{"formula": "monoclinic Zn2LuSbO6", "sg": "C2/m, No. 12", "xc": "r²SCAN", "density ρ [g/cm3]": 7.398, "mean nearest-neighbour distance [Å]": 1.970, "unit-cell edge length a [Å]": 9.400, "b lattice parameter [Å]": 5.709, "length of lattice vector c [Å]": 5.239, "angle between the a and c axes of the conventional cell [°]": 123.3}
{"formula": "SnPt2S3Se3", "sg": "P3m1", "xc": "HSE06+D3", "density ρ [g/cm3]": 7.207, "mean nearest-neighbour distance [Å]": 2.485, "unit-cell edge length a [Å]": 3.650, "length of lattice vector c [Å]": 16.82, "average of the 6 shortest interatomic distances from the Sn site [Å]": 2.607}
{"formula": "trigonal Ag2Cu4Pd3Sn3", "sg": "P3m1, No. 156", "xc": "PBEsol", "density ρ [g/cm3]": 10.21, "mean nearest-neighbour distance [Å]": 2.647, "unit-cell edge length a [Å]": 4.448, "length of lattice vector c [Å]": 10.88, "average of the 14 shortest interatomic distances from the Pd site [Å]": 2.917}
{"formula": "orthorhombic Mg6ZnAl", "sg": "Amm2, No. 38", "xc": "r²SCAN", "density ρ [g/cm3]": 2.458, "mean nearest-neighbour distance [Å]": 3.035, "unit-cell edge length a [Å]": 8.608, "b lattice parameter [Å]": 6.136, "length of lattice vector c [Å]": 18.28}
{"formula": "MgInFeCl6", "sg": "P312", "xc": "r²SCAN", "density ρ [g/cm3]": 3.152, "mean nearest-neighbour distance [Å]": 2.487, "unit-cell edge length a [Å]": 6.368, "length of lattice vector c [Å]": 6.116, "average of the 6 shortest interatomic distances from the Fe site [Å]": 2.434}
{"formula": "inverse Heusler Mn2CoGe", "sg": "F-43m, No. 216", "case": "+2.4% strain applied along the [110] axis", "xc": "PBEsol", "remark": "doubtful", "density ρ [g/cm3]": 8.817, "mean nearest-neighbour distance [Å]": 2.433, "minimum first-shell coordination distance d_min of Mn [Å]": 2.431, "distance from Mn to its farthest first-shell neighbor [Å]": 2.476, "mean transverse strain ε_trans [%]": -0.697}
{"formula": "tetragonal Fe3GeO4", "sg": "I-42m, No. 121", "xc": "r²SCAN", "remark": "not the ground state", "density ρ [g/cm3]": 4.941, "mean nearest-neighbour distance [Å]": 1.994, "unit-cell edge length a [Å]": 4.619, "length of lattice vector c [Å]": 9.581, "average of the 4 shortest interatomic distances from the Fe site [Å]": 1.960}
{"formula": "PdNi6Au3Sn2", "sg": "P-3m1", "xc": "r²SCAN", "density ρ [g/cm3]": 12.66, "mean nearest-neighbour distance [Å]": 2.598, "unit-cell edge length a [Å]": 4.297, "length of lattice vector c [Å]": 10.56, "d_avg (Au site to first-shell neighbours) [Å]": 2.771}
{"formula": "MnWS2Se2", "sg": "P-3m1", "xc": "r2SCAN+rVV10", "density ρ [g/cm3]": 6.583, "mean nearest-neighbour distance [Å]": 2.444, "unit-cell edge length a [Å]": 3.348, "length of lattice vector c [Å]": 11.97, "average of the 6 shortest interatomic distances from the Mn site [Å]": 2.340}
{"formula": "orthorhombic Li4NiN2", "sg": "Immm, No. 71", "xc": "r²SCAN", "remark": "not the ground state", "density ρ [g/cm3]": 2.208, "mean nearest-neighbour distance [Å]": 1.907, "unit-cell edge length a [Å]": 3.445, "b lattice parameter [Å]": 5.154}
{"formula": "cubic Ti5Ru3", "sg": "Im-3m, No. 229", "xc": "r²SCAN", "density ρ [g/cm3]": 7.516, "mean nearest-neighbour distance [Å]": 2.690, "unit-cell edge length a [Å]": 6.212, "average of the 8 shortest interatomic distances from the Ru site [Å]": 2.690}
{"formula": "monoclinic As7PS12", "sg": "Pm, No. 6", "xc": "HSE06+D3", "density ρ [g/cm3]": 3.583, "mean nearest-neighbour distance [Å]": 2.250, "unit-cell edge length a [Å]": 11.12, "b lattice parameter [Å]": 3.484, "length of lattice vector c [Å]": 11.24, "angle between the a and c axes of the conventional cell [°]": 90.38}
{"formula": "hexagonal Fe3SnSe2", "sg": "P63/mmc, No. 194", "xc": "rVV10", "density ρ [g/cm3]": 6.366, "mean nearest-neighbour distance [Å]": 2.478, "unit-cell edge length a [Å]": 4.231, "length of lattice vector c [Å]": 14.94, "average of the 4 shortest interatomic distances from the Se site [Å]": 2.618}
{"formula": "cubic Y2BiS", "sg": "Fd-3m, No. 227", "xc": "r²SCAN", "density ρ [g/cm3]": 6.677, "mean nearest-neighbour distance [Å]": 2.905, "unit-cell edge length a [Å]": 11.86, "average of the 6 shortest interatomic distances from the S site [Å]": 2.840}
{"formula": "NbAs2", "sg": "Pa-3", "xc": "r²SCAN", "density ρ [g/cm3]": 6.280, "mean nearest-neighbour distance [Å]": 2.570, "unit-cell edge length a [Å]": 6.356, "shortest Nb–X distance (X any atom) [Å]": 2.657, "measured": "NbAs2 (monoclinic, C2/m): density 7.41 g/cm³"}
{"formula": "orthorhombic ordered Hg0.5Zn0.5PbSe0.5Te1.5", "sg": "Pmm2, No. 25", "xc": "PBEsol", "density ρ [g/cm3]": 6.518, "mean nearest-neighbour distance [Å]": 2.733, "unit-cell edge length a [Å]": 4.506, "b lattice parameter [Å]": 9.260, "length of lattice vector c [Å]": 6.973, "average of the 4 shortest interatomic distances from the Pb site [Å]": 3.063}
{"formula": "monoclinic Pd4AuAgSn4", "sg": "Pm, No. 6", "xc": "r²SCAN", "density ρ [g/cm3]": 10.28, "mean nearest-neighbour distance [Å]": 2.704, "unit-cell edge length a [Å]": 5.637, "b lattice parameter [Å]": 4.491, "length of lattice vector c [Å]": 7.692, "angle between the a and c axes of the conventional cell [°]": 90.52}
{"formula": "C2H6N4Se2", "sg": "P21/c", "case": "at 3 GPa", "xc": "HSE06+D3", "density ρ [g/cm3]": 2.888, "mean nearest-neighbour distance [Å]": 1.182, "minimum first-shell coordination distance d_min of H [Å]": 1.020, "distance from H to its farthest first-shell neighbor [Å]": 1.031, "dilatation ΔV/V [%]": -12.56}
{"formula": "monoclinic C4H7BrINTe2", "sg": "Cc, No. 9", "xc": "HSE06", "density ρ [g/cm3]": 2.987, "mean nearest-neighbour distance [Å]": 1.472, "unit-cell edge length a [Å]": 18.56, "b lattice parameter [Å]": 6.529, "length of lattice vector c [Å]": 13.31, "angle between the a and c axes of the conventional cell [°]": 132.9}
{"formula": "cubic MgMo5Se8", "sg": "F-43m, No. 216", "xc": "PBEsol", "density ρ [g/cm3]": 6.378, "mean nearest-neighbour distance [Å]": 2.439, "unit-cell edge length a [Å]": 10.58, "d_avg (Mo site to first-shell neighbours) [Å]": 2.552}
{"formula": "triclinic LuSc5Se4P4", "sg": "P-1, No. 2", "xc": "r²SCAN", "density ρ [g/cm3]": 4.392, "mean nearest-neighbour distance [Å]": 2.666, "unit-cell edge length a [Å]": 6.627, "b lattice parameter [Å]": 7.585, "length of lattice vector c [Å]": 7.678, "average of the 5 shortest interatomic distances from the P site [Å]": 2.674}
{"formula": "tetragonal Al3PAs2", "sg": "I-4m2, No. 119", "xc": "r²SCAN", "density ρ [g/cm3]": 3.287, "mean nearest-neighbour distance [Å]": 2.419, "unit-cell edge length a [Å]": 3.967, "length of lattice vector c [Å]": 16.81, "average of the 4 shortest interatomic distances from the Al site [Å]": 2.428}
{"formula": "tetragonal Ni2CoAl4", "sg": "P4/mmm, No. 123", "xc": "r²SCAN", "density ρ [g/cm3]": 5.156, "mean nearest-neighbour distance [Å]": 2.449, "unit-cell edge length a [Å]": 4.030, "length of lattice vector c [Å]": 5.637, "average of the 8 shortest interatomic distances from the Ni site [Å]": 2.459}
{"formula": "CuScBrI3", "sg": "P1", "xc": "r2SCAN+rVV10", "density ρ [g/cm3]": 4.340, "mean nearest-neighbour distance [Å]": 2.543, "unit-cell edge length a [Å]": 5.934, "b lattice parameter [Å]": 6.188, "length of lattice vector c [Å]": 7.306, "average of the 2 shortest interatomic distances from the Cu site [Å]": 2.539}